## Ba3P2Se8 in P21/c
r2SCAN+SOC results
valence spin splitting: 0.00 meV
valence spin splitting coefficient α: 0.00 eV Å
conduction spin splitting: 0.00 meV
conduction spin splitting coefficient α: 0.00 eV Å

## V2IrN in R3m
DFT (r2SCAN) results
reflectance (450 nm): 67 %
reflectance (550 nm): 67 %
reflectance (633 nm): 62 %
reflectance (650 nm): 62 %

## Sr4CaB3N6 in Im-3m
DFT (r2SCAN) results
electrons per atom (filled shells, B 2p): 1.5
band centre from the Fermi level (filled shells, B 2p): -6.63 eV
electrons per atom (filled shells, N 2p): 4.5
band centre from the Fermi level (filled shells, N 2p): -5.92 eV

## TaNbFe in Ima2
DFT (r2SCAN) results
elastic constant (C11): 316 GPa
elastic constant (C12): 149 GPa
elastic constant (C13): 148 GPa
elastic constant (C22): 267 GPa
elastic constant (C23): 152 GPa
elastic constant (C33): 268 GPa

## PbCdCl4 in C2/m
r2SCAN shifted to the HSE06 gap+SOC results
onset of direct absorption at 1 per μm: 4.36 eV
theoretical onset above band gap: 0.33 eV
onset of direct absorption at 10 per μm: 4.40 eV
direct absorption at 589 nm: 0.00 per μm
efficiency of an ideal solar cell 0.5 μm thick by direct absorption: 0.0 %

## CaMn8S16 in P-3m1
r2SCAN+rVV10 results
elastic constant (C11): 130 GPa
elastic constant (C12): 33.0 GPa
elastic constant (C13): 20.8 GPa
elastic constant (C33): 49.3 GPa
elastic constant (C44): 16.4 GPa
elastic constant (C14): -1.0 GPa

## Sr8RhPdAu2 in P2/m
DFT (r2SCAN) results
bulk modulus: 23 GPa

## Ba2AuZn7 in P-4m2
DFT (r2SCAN) results
nearest neighbours (Zn–Zn): 2.60 Å
nearest neighbours (Au–Zn): 2.62 Å
nearest neighbours (Ba–Zn): 3.48 Å

## Pt2ZrAl in Pnma
DFT (r2SCAN) results
quadrupole coupling size (Al): 5.06 MHz
highest NQR line (Al): 1.47 MHz

## KNd(SO4)2 in P21/c
DFT (r2SCAN) results
mean Bader charge (K): 0.91 e
mean Bader charge (Nd): 2.37 e
mean Bader charge (S): 4.08 e
mean Bader charge (O): -1.43 e

## CaAuAl3 in I4mm
DFT (r2SCAN) results
reflectance (450 nm): 58 %
reflectance (550 nm): 59 %
reflectance (633 nm): 59 %
reflectance (650 nm): 58 %

## Zr4AgN2 in Cmcm
DFT (r2SCAN) results
mean interband ε2 from 800 to 2500 nm: 35

## Cd3O2S in Cc
r2SCAN+SOC results
valence spin splitting: 0.00 meV
conduction spin splitting: 0.00 meV

## Ba2RhPt in Amm2
DFT (r2SCAN) results
interband ε2 (3 eV): 10
interband ε2 (5 eV): 5.0

## Nb4C2SbS in P-6m2
DFT (r2SCAN) results
mean Bader basin volume (Nb): 12.8 Å³
mean Bader basin volume (C): 11.8 Å³
mean Bader basin volume (Sb): 24.8 Å³
mean Bader basin volume (S): 19.0 Å³

## Sr2InSi2 in P4/mbm
DFT (r2SCAN) results
interband ε2 (0.5 eV): 29
interband ε2 (0.75 eV): 28
interband ε2 (1 eV): 27
interband ε2 (1.25 eV): 18
interband ε2 (1.5 eV): 18
interband ε2 (2 eV): 19

## LaSbAs2 in Cm
r2SCAN+rVV10 results
elastic constant (C44): 61.5 GPa
elastic constant (C55): 27.7 GPa
elastic constant (C66): 25.2 GPa
elastic constant (C15): -2.9 GPa
elastic constant (C25): -6.3 GPa
elastic constant (C35): -2.1 GPa

## Hf2FePd in P4/mmm
DFT (r2SCAN) results
net moment: 0.00 μB per atom

## Na2MnBr2Cl2 in Cmmm
r2SCAN+U+rVV10 shifted to the HSE06 gap results
onset of direct absorption at 1 per μm: 5.49 eV
theoretical onset above band gap: 0.91 eV
onset of direct absorption at 10 per μm: 6.24 eV
direct absorption at 589 nm: 0.00 per μm
efficiency of an ideal solar cell 0.5 μm thick by direct absorption: 0.0 %

## Ba2AuSn3 in Fmmm
DFT (r2SCAN) results
states at the Fermi level: 0.22 per eV per atom

## Sc5Co2IrIn2 in P4/mbm
DFT (r2SCAN) results
nearest neighbours (Sc–Co): 2.53 Å
nearest neighbours (Sc–Ir): 2.79 Å
nearest neighbours (Co–In): 2.96 Å

## Sc2Pt4GaGe in Amm2
DFT (r2SCAN) results
states at the Fermi level per eV per atom of its element (Sc 3d): 0.35
states at the Fermi level per eV per atom of its element (Pt 5d): 0.14
states at the Fermi level per eV per atom of its element (Ga 4s): 0.029
states at the Fermi level per eV per atom of its element (Ga 4p): 0.33
states at the Fermi level per eV per atom of its element (Ge 4s): 0.028
states at the Fermi level per eV per atom of its element (Ge 4p): 0.25

## RuPdIn2 in P4/mmm
DFT (r2SCAN) results
electrons per atom (filled shells, In 5p): 2.0
band centre from the Fermi level (filled shells, In 5p): -3.96 eV

## Sc2FeCu in P4/mmm
DFT (r2SCAN) results
absorption of a small sphere in water (400 to 700 nm): 22 μm²/μm³
absorption of a small sphere in water (700 to 1350 nm): 7.4 μm²/μm³